Simulation summary

| Formula | Space group | Case | Functional | Result |
|---|---|---|---|---|
| BaTiMnAs$_2$O | Pmmm | - | WC | density of states within about 0.4 eV of the Fermi level 0.541 states/eV per atom; spin polarisation near the Fermi level -5.42 %; largest spin moment on one atom 3.179 μB |
| ordered Ta$_{0.25}$Nb$_{0.75}$S$_2$ | R3m | - | r²SCAN+D3(BJ) | density of states within about 0.4 eV of the Fermi level 0.606 states/eV per atom |
| TaWV$_2$S$_8$ | Pmm2 | +2.4% biaxial strain in the (010) plane, other dimensions held | DFT-LDA | density of states within about 0.4 eV of the Fermi level 0.628 states/eV per atom; largest spin moment on one atom 0.050 μB |
| Sc$_2$PdAuAg$_2$ | Amm2 | - | BLYP | density of states within about 0.4 eV of the Fermi level 0.474 states/eV per atom |